We ran r2SCAN on CoW [R-3m, rhombohedral] and found that its magnetisation is 0.17 T and its spin polarisation at Fermi level is -5 %. We ran r2SCAN on Ir3RuY2P4 [P-4m2, tetragonal] and found that its interband ε2 (0.5 eV) is 28, its interband ε2 (0.75 eV) is 22, its interband ε2 (1 eV) is 19, its interband ε2 (1.25 eV) is 16, its interband ε2 (1.5 eV) is 16 and its interband ε2 (2 eV) is 15. When orthorhombic SiSe2 is calculated with r2SCAN+rVV10, the electrons per atom (filled shells, Si 3p) is 2.2, the electrons per atom (filled shells, Se 4p) is 4.4 and the band centre from the valence band top (filled shells, Se 4p) is -2.46 eV. We ran r2SCAN on Pt6GaSb [P4/mmm] and found that its calculated band gap is 0.0 eV. We ran r2SCAN on Ga10PdCe2 [I4/mmm, tetragonal] and found that its magnetic moment is 0.0 μB per atom. We ran r2SCAN+rVV10 on Bi2GaCa [P4/nmm, tetragonal] and found that its mean Bader charge (Ca) is 1.37 e, its mean Bader charge (Ga) is -0.19 e and its mean Bader charge (Bi) is -0.59 e. When Zn2Pt3Ti2 [R-3m, rhombohedral] is calculated with r2SCAN, the interband ε2 (0.5 eV) is 55, the interband ε2 (0.75 eV) is 44, the interband ε2 (1 eV) is 33, the interband ε2 (1.25 eV) is 27, the interband ε2 (1.5 eV) is 22 and the interband ε2 (2 eV) is 19. When In12YCa3 [P4/mmm, tetragonal] is calculated with r2SCAN, the interband ε2 (0.5 eV) is 100, the interband ε2 (0.75 eV) is 57, the interband ε2 (1 eV) is 53, the interband ε2 (1.25 eV) is 50, the interband ε2 (1.5 eV) is 39 and the interband ε2 (2 eV) is 17. We ran r2SCAN+rVV10 shifted to the HSE06 gap on CmHI2 [R3m] and found that its refractive index at 589 nm (across c) is 2.38 and its refractive index at 589 nm (along c) is 2.35. We ran r2SCAN on V8Ta3Ti [P3m1, trigonal] and found that its plasma frequency is 2.36 eV, its rms Fermi velocity is 1.59 ×10⁵ m/s, its resistivity times mean free path is 15.4 ×10⁻¹⁶ Ω m², its lowest plasma frequency is 2.15 eV, its highest plasma frequency is 2.46 eV and its resistivity times mean free path along best axis is 13.9 ×10⁻¹⁶ Ω m². When AlZnSbTe [R3m, rhombohedral] is calculated with HSE06, the calculated band gap is 2.0 eV. We ran r2SCAN+U on PbInCrF6 [P-31c] and found that its field gradient Vzz (Cr) is 0.35 ×10²¹ V/m², its field gradient's asymmetry (Cr) is 0.00, its quadrupole coupling size (Cr) is 1.29 MHz, its highest NQR line (Cr) is 0.643 MHz, its field gradient Vzz (F) is 8.78 ×10²¹ V/m² and its field gradient's asymmetry (F) is 0.34. We ran HSE06 on PuAgCs2Br6 [Fm-3m, cubic] and found that its calculated least direct gap is 3.13 eV. When FeP2O7 [Cc] is calculated with r2SCAN+U, the mean Bader charge (Fe) is 2.06 e, the mean Bader charge (P) is 3.89 e and the mean Bader charge (O) is -1.41 e. When AgNi4La2As3 [P-4m2, tetragonal] is calculated with r2SCAN, the reflectance (450 nm) is 44 %, the reflectance (550 nm) is 44 %, the reflectance (633 nm) is 47 % and the reflectance (650 nm) is 47 %. When InSbBr4 [C2/c, monoclinic] is calculated with r2SCAN+rVV10, the nearest neighbours (Sb–Br) is 2.55 Å and the nearest neighbours (In–Br) is 3.26 Å.